First-principles data

PBE0 run on ordered Mg0.4Zn0.6S0.2Se0.8 (R3m, #160), +0.8% (10-10) biaxial strain finished: volume = 23.9 Å3/atom
DFT-r2SCAN run on W3VCN (Imm2, #44) (remark: without LO-TO splitting) finished: highest phonon wavenumber at q = 0 (without LO–TO splitting) = 736 cm-1
vdW-DF-C09 run on zirconium tungstate (ZrW2O8) (P-3m1, #164) finished: computed lowest direct bandgap = 3.481 eV; vs experiment: ZrW2O8 (P213): band gap = 4.0 eV (powder)
r2SCAN+D3(BJ)-ATM+SOC run on rock-salt hafnium nitride, -1% (111) biaxial strain finished: ρλ figure of merit for basal-plane transport = 6.873 10⁻¹⁶ Ω m², ρλ figure of merit for c-axis transport = 6.755 10⁻¹⁶ Ω m², strain-induced change in total energy = 3.534 meV atom⁻¹, avg. in-plane stress (+ = tension) = -4.961 GPa
DFT-PBEsol run on ordered Cs0.2K0.8Cl (Immm, #71), with the lattice vectors of CsRb4Cl5 (remark: without LO-TO splitting) finished: highest phonon wavenumber at q = 0 (without LO–TO splitting) = 156 cm-1
DFT-PBEsol run on Hf2Sn (Cmmm, #65), +1% (100) biaxial strain finished: volume = 21.1 Å3/atom
BEEF-vdW run on Ru3AgNi2 (P3m1) finished: formation energy per atom = 0.17 eV per atom
DFT-r2SCAN run on Ta2ZnAl (Amm2) (remark: without LO-TO splitting) finished: highest phonon wavenumber at q = 0 (without LO–TO splitting) = 387 cm-1